Computed values

| compound | symmetry | theory | bulk resistivity at room temperature [uOhm cm] | observed |
|---|---|---|---|---|
| NiIrSi | F$\bar{4}$3m | DFT (r2SCAN) | 4.3 | - |
| eta2-CuAl | C2/m | DFT (r2SCAN) | 4.8 | resistivity 11.4 μΩ cm |
| Pr$_{2}$PdAs$_{2}$ | P6$_{3}$/mmc | DFT (r2SCAN) | 97.0 | - |
| Ag$_{3}$SiS$_{4}$ | I$\bar{4}$2m | DFT (r2SCAN) | 217.9 | - |
| LaGeSb | Cmcm | DFT (r2SCAN) | 21.9 | - |
| Pd$_{5}$AlI$_{2}$ | I4/mmm | DFT (PBEsol) | 56.7 | - |
| Y$_{3}$Se$_{2}$S$_{2}$ | C2/m | DFT (PBEsol) | 34.1 | - |
| SrRh2P2 | I4/mmm | DFT (r2SCAN) | 37.3 | - |